DFT results

Ni(N₂H₅)₂(SO₄)₂ (space group P-1) by derived from the RPA on the spins' coupling (on r2SCAN+U's orbitals) (remark: too small to rank the orders) → ΔE_RPA = E(FM) − E(lowest antiparallel order) 1.1 meV per magnetic atom
Fe(OH)₂ (space group P-3m1) by derived from the RPA on the spins' coupling (on r2SCAN+U's orbitals) (remark: too small to rank the orders) → ΔE_RPA = E(FM) − E(lowest antiparallel order) 0.0 meV per magnetic atom
NaMnCrF6 (space group P321) by derived from the RPA on the spins' coupling (on r2SCAN+U's orbitals) (remark: too small to rank the orders) → ΔE_RPA = E(FM) − E(lowest antiparallel order) 2 meV per magnetic atom
PrCrO₄ (space group I4₁/amd) by derived from the RPA on the spins' coupling (on r2SCAN+U's orbitals) → ΔE_RPA = E(FM) − E(lowest antiparallel order) 9 meV per magnetic atom
CaV₂(PO₄)₂ (space group C2/c) by derived from the RPA on the spins' coupling (on r2SCAN+U's orbitals) → ΔE_RPA = E(FM) − E(lowest antiparallel order) 25 meV per magnetic atom
CoC₄H₂O₄·3H₂O (space group P-1) by derived from the RPA on the spins' coupling (on r2SCAN+U's orbitals) (remark: too small to rank the orders) → ΔE_RPA = E(FM) − E(lowest antiparallel order) 0.0 meV per magnetic atom
OsBr₂F₂ (space group Cmmm) by derived from the RPA on the spins' coupling (on r2SCAN+U's orbitals) → ΔE_RPA = E(FM) − E(lowest antiparallel order) 29 meV per magnetic atom
CaMnGe₂O₆ (space group C2/c) by derived from the RPA on the spins' coupling (on r2SCAN+U's orbitals) → ΔE_RPA = E(FM) − E(lowest antiparallel order) 8 meV per magnetic atom
CuMgP2O7 (space group P-1) by derived from the RPA on the spins' coupling (on r2SCAN+U's orbitals) → ΔE_RPA = E(FM) − E(lowest antiparallel order) 4.4 meV per magnetic atom
MnC4H2N8·6H2O (space group P-1) by derived from the RPA on the spins' coupling (on r2SCAN+U's orbitals) (remark: too small to rank the orders) → ΔE_RPA = E(FM) − E(lowest antiparallel order) 0.0 meV per magnetic atom
KFeO₂ (space group Immm) by derived from the RPA on the spins' coupling (on r2SCAN+U's orbitals) → ΔE_RPA = E(FM) − E(lowest antiparallel order) 211 meV per magnetic atom
BaV₃O₈ (space group P2₁/m) by derived from the RPA on the spins' coupling (on r2SCAN+U's orbitals) (remark: too small to rank the orders) → ΔE_RPA = E(FM) − E(lowest antiparallel order) 1 meV per magnetic atom
sarcopside-type Ni3(PO4)2 (space group P21/c) by derived from the RPA on the spins' coupling (on r2SCAN+U's orbitals) (remark: too small to rank the orders) → ΔE_RPA = E(FM) − E(lowest antiparallel order) 2.7 meV per magnetic atom
Cs2KMnF6 (space group I4/mmm) by derived from the RPA on the spins' coupling (on r2SCAN+U's orbitals) → ΔE_RPA = E(FM) − E(lowest antiparallel order) 0.1 meV per magnetic atom
sarcopside-type Fe₃(PO₄)₂ by derived from the RPA on the spins' coupling (on r2SCAN+U's orbitals) → ΔE_RPA = E(FM) − E(lowest antiparallel order) 7 meV per magnetic atom
4H-SrMnO₃ by derived from the RPA on the spins' coupling (on r2SCAN+U's orbitals) → ΔE_RPA = E(FM) − E(lowest antiparallel order) 104 meV per magnetic atom